Simulation summary

r2SCAN run on Ba2GeO4 (Fddd) finished: hole mass (harmonic mean over directions) = 2.102 m_e
GLLB-SC run on SrSc₂Te₄ (P2/m) finished: hole mass (harmonic mean over directions) = 0.312 m_e
r2SCAN run on SbB₃O₆ (C2) finished: hole mass (harmonic mean over directions) = 2.494 m_e, shear modulus (Hill average) = 40.67 GPa, Young's modulus (Hill average) = 99.16 GPa, Poisson's ratio (Hill average) = 0.219, longitudinal speed of sound in a polycrystal = 5.470 km/s
r2SCAN run on InGa3S4Te2 (P1) finished: hole mass (harmonic mean over directions) = 0.591 m_e, highest zone-centre vibration of the computed cell = 381.6 cm⁻¹, energy of mixing from Ga2S2Te and In2S2Te in the Cc structure = -3.546 meV/atom
optB88-vdW run on Na2HfCl4Br2 (I4/m) (remark: doubtful) finished: hole mass (harmonic mean over directions) = 2.083 m_e
HSE06 run on ordered GaAlTe₁.₅S₀.₅Se (P1) finished: hole mass (harmonic mean over directions) = 0.799 m_e, energy of mixing from GaAlS2Se and GaAlTe2Se in the Cm structure = 10.31 meV/atom
PBEsol run on ordered Mg₀.₅Zn₀.₅Te₀.₂₅S₀.₇₅ (Cm) (remark: doubtful) finished: hole mass (harmonic mean over directions) = 0.419 m_e
r2SCAN run on Na₂YBiTeSe₃ (Pm) (remark: doubtful) finished: hole mass (harmonic mean over directions) = 0.807 m_e
r2SCAN run on CdAgGaSe₂S (P1) (remark: doubtful) finished: hole mass (harmonic mean over directions) = 0.887 m_e
PBEsol run on Ba₃Sn₂O₇ (Cmmm) finished: hole mass (harmonic mean over directions) = 1.233 m_e
HSE06 run on CuZnInSe3 (Cm) (remark: doubtful) finished: hole mass (harmonic mean over directions) = 0.290 m_e
EV93 run on BeHgZn2S4 (I-42m) finished: hole mass (harmonic mean over directions) = 0.630 m_e
WC run on Ga₅BP₆ (Pmm2) finished: hole mass (harmonic mean over directions) = 0.222 m_e
r2SCAN run on InGa₂PAs₂ (Cm) finished: hole mass (harmonic mean over directions) = 0.134 m_e
GFN1-xTB (tight binding) run on BeCu₂Br₄ (I4̄2m) finished: hole mass (harmonic mean over directions) = 2.763 m_e, shear modulus (Hill average) = 10.26 GPa, Young's modulus (Hill average) = 27.15 GPa, elastic constant C11 = 31.82 GPa, elastic constant C12 = 18.19 GPa
WC run on ordered Cs₀.₅Rb₀.₅PbF₃ (Pm) (remark: doubtful) finished: hole mass (harmonic mean over directions) = 1.599 m_e